PET-OMat-S (machine-learned potential) gives the (0 0 1) facet of GeO4Si (No. 113) (16.7 Å thick film) a surface energy σ of 2.31 J m-2. PBEsol+D3(BJ) gives the (10-10) surface of hexagonal InGaO3 (P63/mmc) (8.6 Å film) (remark: doubtful: it includes the strain energy of another functional's geometry) a surface energy σ of 1.54 J m-2.